First-principles data

When cubic barium metatitanate in Pm-3m (+1% [001] uniaxial strain) is calculated with LDA (remark: doubtful: the differences between the cells may be largely numerical noise or rounding), the direction-averaged hole mass mh (harmonic mean) is 1.073 m_0.

We ran r²SCAN on hafnium titanate in Pc (+1.5% axial strain along [001] at fixed cross-section) and found that its direction-averaged hole mass mh (harmonic mean) is 1.210 m_0, its strain energy is 2.718 meV per atom and its axial stress under uniaxial loading (tensile positive) is 5.881 GPa.

When protoenstatite (magnesium metasilicate) is calculated with LDA (remark: doubtful), the direction-averaged hole mass mh (harmonic mean) is 2.574 m_0.

When Ga5Al3N8 in P3m1 (on the lattice of In5Al3N8) is calculated with GGA-PBE, the direction-averaged hole mass mh (harmonic mean) is 0.402 m_0.

We ran LDA (VWN) on caesium lead triiodide in Pm-3m and found that its direction-averaged hole mass mh (harmonic mean) is 0.114 m_0.

When MgZn6O7 in Imm2 ((001) plane strained biaxially by +2%) is calculated with PBE+D3(BJ), the direction-averaged hole mass mh (harmonic mean) is 0.546 m_0, the strain energy is 1.941 meV per atom and the average of the two in-plane principal stresses (tension taken as positive) is 1.377 GPa.

When Cs3RbCl4 in Cmmm is calculated with RPBE (remark: doubtful), the direction-averaged hole mass mh (harmonic mean) is 1.711 m_0.

We ran GGA-PBE on Y2Al3BN6 in Cm (at a pressure of 3 GPa) (remark: doubtful) and found that its direction-averaged hole mass mh (harmonic mean) is 3.606 m_0.

We ran GGA-PBE on AuGaO3 in C2/c and found that its direction-averaged hole mass mh (harmonic mean) is 1.208 m_0.

We ran SCAN on SnGeS2 in Cmc21 (remark: doubtful) and found that its direction-averaged hole mass mh (harmonic mean) is 0.366 m_0.

We ran r²SCAN on magnesium titanium trioxide in C2/m and found that its direction-averaged hole mass mh (harmonic mean) is 2.281 m_0.

We ran r²SCAN on BaSrZrTiO6 in Pmmm and found that its direction-averaged hole mass mh (harmonic mean) is 1.383 m_0.

We ran optB88-vdW on Ba3ZrTi2O9 in P4/mmm (+1.5% [110]/[001] shear strain) and found that its direction-averaged hole mass mh (harmonic mean) is 1.264 m_0.

We ran GLLB-SC on an atomically thin sheet of indium(II) sulfide (lattice parameters set to InSe values) and found that its direction-averaged hole mass mh (harmonic mean) is 0.586 m_0.

We ran GGA-PBEsol on Sc3Al2N5 in Immm and found that its direction-averaged hole mass mh (harmonic mean) is 0.408 m_0, its Voigt–Reuss–Hill shear modulus is 161.4 GPa and its Young's modulus (Voigt–Reuss–Hill average) is 391.5 GPa.

We ran GGA-PBE on Mo4S7Se in Cm and found that its direction-averaged hole mass mh (harmonic mean) is 0.740 m_0.

When PbSnSSe in Amm2 is calculated with r2SCAN+rVV10, the direction-averaged hole mass mh (harmonic mean) is 0.166 m_0.

We ran WC on an atomically thin sheet of TiSn2S4Se2 (remark: doubtful: the gap is so narrow that the bands may be inverted) and found that its direction-averaged hole mass mh (harmonic mean) is 0.303 m_0.

When HfWO5 in C2 (+1.2% biaxial strain in the (100) plane) is calculated with GGA-PBEsol (remark: doubtful), the direction-averaged hole mass mh (harmonic mean) is 3.014 m_0.

When In4Te5O in Cm is calculated with mBJ (remark: doubtful), the direction-averaged hole mass mh (harmonic mean) is 1.058 m_0.

We ran SCAN on GeSn5N8 in F-43m (-1.5% [001] uniaxial strain) (remark: doubtful) and found that its direction-averaged hole mass mh (harmonic mean) is 0.761 m_0.

We ran RPBE on dimanganese diphosphate in P2_1/c ((001) plane strained biaxially by +1.6%, remaining dimensions unchanged) (remark: not the ground state) and found that its direction-averaged hole mass mh (harmonic mean) is 1.562 m_0 and its max. atomic spin moment ms is 4.596 Bohr magnetons.

When unstrained CdS (P63mc) is measured, the hole mass is 0.8 m_e (300 K). When wurtzite cadmium monosulfide in P6_3mc (+6.75% [11-20]/[0001] shear strain) is calculated with PBE+D3(BJ), the direction-averaged hole mass mh (harmonic mean) is 0.328 m_0, the strain energy is 4.890 meV per atom and the shearing stress is 0.908 GPa.

When W2Mo2S3Te5 in Pm (+0.75% uniaxial strain along [100]) is calculated with r2SCAN+D3(BJ), the direction-averaged hole mass mh (harmonic mean) is 1.685 m_0, the strain energy is 0.553 meV per atom and the axial stress under uniaxial loading (tensile positive) is 1.103 GPa.